formula & space group & theory & result \\
\hline
BaMgAg2Ga & Imm2 & r2SCAN meta-GGA & Ba 5d PDOS at EF (states/eV/Ba atom) 0.76; Ag 4d PDOS at EF (states/eV/Ag atom) 0.054; Ga 4s PDOS at EF (states/eV/Ga atom) 0.048; Ga 4p PDOS at EF (states/eV/Ga atom) 1.07 \\
SrCuW2O8 & P-1 & r2SCAN meta-GGA & heat of formation -2.29 eV/atom \\